Simulation summary

## decomposition of adsorbed Hf(NH2)Cl to adsorbed HfCl and adsorbed NH2 on Hf/N-terminated HfN(100)
harmonic transition-state theory on RPBE//rev-vdW-DF2 results
remark: the program warned about an electronic state
log10 of the forward rate coefficient in s⁻¹ at 200 °C: -3.9
log10 of the forward rate coefficient in s⁻¹ at 300 °C: -1.0
log10 of the forward rate coefficient in s⁻¹ at 400 °C: 1.1
log10 of the reverse rate constant in s⁻¹ at 300 °C, per site at unit coverages: 11.5